DFT results

1. trigonal magnesium nickel telluride (MgNi$_5$Te$_6$) (#162): MACE-MPA-0 (machine-learned potential) (remark: doubtful: the cell and its end members may not have kept one structure) excess enthalpy over a mechanical mixture of P63/mmc MgTe and P63/mmc NiTe 97.05 meV/atom